We ran r²SCAN+U on FeSn2F6 (space group P21/c) and found that its antiferromagnetic-to-paramagnetic transition temperature is 0.50 K, its MFA critical temperature Tc is 0.88 K, its ΘCW is -1.5 K, its magnon bandwidth is 0.15 meV and its spin-wave velocity along the fastest direction is 0.089 km s⁻¹.